Calculated properties

With r2SCAN, we obtain for an O vacancy holding one H (charge -1; with two electrons trapped on metals) in amorphous In-Zn oxide (In:Zn = 1:5) (remark: not checked against measurements; a learned potential made the glass; with the core hole its sign may differ; most sites may ionize in a larger cell; some sites include a lasting rearrangement of the glass; most sites are probably less stable than at charge +1) an O 1s initial-state core-level shift, 1σ across 19 sites, per-site mean over O within 4 Å of the defect, relative to the same atoms without the defect of 0.07 eV.